We ran HSE06@PBE on the tetragonal SnGeO₄ (110) surface (No. 109) (film thickness 6.9 Å) and found that its calculated smallest direct gap is 3.422 eV. When a neutral N vacancy (5-fold site) in YAl2N3 (Cmc21) (36-atom cell) is calculated with GGA-PBEsol, the largest shift of a host atom is 0.180 Å. We ran GGA-PBE on the Pb_In defect in orthorhombic InSe (No. 58) (on 1 of 16 sublattice sites) (remark: doubtful: it includes the strain energy of another functional's geometry) and found that its substitution energy is 0.5 eV. When the orthorhombic TaWGeSi₃ (010) surface (No. 38) (film thickness 9.2 Å) is calculated with GGA-PBE, the density of states within about 0.2 eV of the Fermi level is 0.565 states/eV per atom. We ran GGA-PBEsol on the tetragonal Mn₂NiZn (110) surface (No. 123) (film thickness 4.1 Å) and found that its surface energy is 1.8 J/m². When the Ru_Mo defect in a sheet of WMoO₄ (on 1 of 6 sublattice sites) is calculated with GGA-PBEsol, the ionization potential is 6.1 eV. We ran WC on a neutral Be vacancy in BeCdSi2P4 (I-4) (32-atom cell, from the pure elements) (remark: doubtful: it includes the strain energy of another functional's geometry) and found that its formation energy is 3.1 eV. We ran PBE+rVV10L on Sn3Hf3S6Te4Se2 (P3) and found that its density of states within about 0.4 eV of the Fermi level is 0.198 states/eV per atom.